| Compound | Space group | Case | Theory | dNN(Cl) at the dislocation core [Å] | q_Löwdin(Cl) at the dislocation core [e] | Separation between the most favourable binding site and the centre of the dislocation core [Å] | ΔV/V (Voronoi) of its most favorable site in the clean core [%] |
|---|---|---|---|---|---|---|---|
| Rh | Fm-3m | interstitial Cl at the 1/2⟨110⟩ edge dislocation, Burgers vector 1/2⟨110⟩, line along ⟨112⟩, glide plane (111), one defect per 9.3 Å of line | PBEsol | 2.25 | 0.21 | 1.2 | 3.8 |